{"formula": "Zr2TaRu6Al3", "sg": "Cmmm", "case": "on the lattice of Zr2TaRu6In3", "xc": "r2SCAN meta-GGA", "softest optical mode frequency at q = 0 (negative if unstable) [1/cm]": 86.25}
{"formula": "Cu1 Ge3 Ni1 O8", "sg": "Cm", "xc": "PET-OMat-S (machine-learned potential)", "cell volume per atom [Å3/atom]": 10.7}
{"formula": "LT-TiPtGe", "case": "under biaxial strain of -0.8% in the (001) plane", "xc": "DFT (PBEsol)", "remark": "without LO-TO splitting", "top zone-centre optical mode [1/cm]": 253}
{"formula": "Al1 Rb1 S4 Zn2", "sg": "I-42m", "xc": "DFT (PBEsol)", "remark": "doubtful", "hole effective mass (harmonic mean over directions) [m0]": 1.692}
{"formula": "Pd1 Pt1 Ti1 Y1", "sg": "F-43m", "case": "same cell size and shape as YScPtPd", "xc": "r2SCAN meta-GGA", "N(E) within ~0.2 eV of EF [states/eV per atom]": 1.138, "mean magnitude of the group velocity on the Fermi surface [10⁵ m/s]": 3.094}
{"formula": "Au7 V1", "sg": "Fm-3m", "xc": "HSE06 hybrid DFT", "formation energy [eV per atom]": -0.06}
{"formula": "Cd1 Mg1 N2 Sr1", "sg": "I4mm", "case": "same cell size and shape as SrMgZnN2", "xc": "MACE-MPA-0 (machine-learned potential)", "remark": "without LO-TO splitting", "top zone-centre optical mode [1/cm]": 781}
{"formula": "Pt2Cu3Ag3", "sg": "Fmmm", "xc": "r2SCAN+D3(BJ)-ATM+SOC", "remark": "doubtful: the cell and its end members may not have kept one structure", "energy relative to the composition-weighted average of PtCu3 and PtAg3 in their Pm-3m forms [meV per atom]": 89.92}
{"formula": "Al5 As2 N2 Sb1", "sg": "R3m", "xc": "r2SCAN meta-GGA", "cell volume per atom [Å3/atom]": 18.4}
{"formula": "As1 Ba1 H1 Hg1", "sg": "P4/nmm", "xc": "HSE06 hybrid DFT", "remark": "doubtful: it relaxed to a cell whose proportions differ from the given one's by over 8%", "softest optical mode frequency at q = 0 (negative if unstable) [1/cm]": -30.01}
{"formula": "Pb4SSe2Te", "sg": "P4/mmm", "xc": "PET-MAD-S 1.6 (machine-learned potential)", "formation energy [eV per atom]": -0.62}
{"formula": "Al2 La1 Mg1", "sg": "P4/mmm", "xc": "optB88-vdW", "cell volume per atom [Å3/atom]": 24.1}
{"formula": "As2 In4 N1 P1", "sg": "P3m1", "xc": "r2SCAN meta-GGA", "cell volume per atom [Å3/atom]": 24.4}
{"formula": "Au2 Ru1 Ti1", "sg": "P4/mmm", "xc": "DFT (PBEsol)", "formation energy [eV per atom]": -0.29}
{"formula": "magnesium hexafluorosilicate", "sg": "Fm-3m", "xc": "DFT (PBEsol)", "electron band mass [m0]": 0.57}
{"formula": "Na6 O1 Te2", "sg": "Fm-3m", "xc": "r2SCAN+D3(BJ)-ATM", "electron band mass [m0]": 0.21}